Calculated properties

SnPtCa in P2_13 by PET-OMat-S (machine-learned potential) → volume 26.5 Å^3/atom
C10H10Au2Cl2N2Se2 in P-1 by r²SCAN+rVV10 → volume 13.3 Å^3/atom
Hg2Ag3CuSi2S8 in P1, at 1 GPa by HSE06 hybrid DFT → volume 21.4 Å^3/atom
GaV2C in P6_3/mmc, ε_biax = +2.4% in the (10-10) plane by HSEsol → volume 11.7 Å^3/atom
TaPb2BiO6 in I4/m by MACE-MPA-0 (machine-learned potential) → volume 15.4 Å^3/atom
ZnDySi in P-6m2 by GGA-PBEsol → volume 19.2 Å^3/atom
Bi2Ca2Sr2Se in I4/mmm, at 4 GPa by WC → volume 31.6 Å^3/atom
ZnCo4Si3 in R3, ε_biax = -1.6% in the (0001) plane by GGA-PBEsol → volume 10.7 Å^3/atom